DFT results

Within r2SCAN molecular dynamics, the recoil ejection of F from the surface of initially adsorbate-free Cu(111) slab with F added at an areal density of 9.1 nm⁻² (outermost F atom with 3 F-Cu bonds to the surface, 4.12 eV recoil along the outward surface normal, 0.66 nm² cell, 0 K, single trajectory) is found to have a restoring force on F at 8.55 fs of 2.77 eV/Å, a restoring force on F at 19.05 fs of 2.24 eV/Å, a restoring force on F at 33.12 fs of 1.01 eV/Å, a restoring force on F at 47.94 fs of 0.44 eV/Å and a restoring force on F at 67.54 fs of 0.23 eV/Å.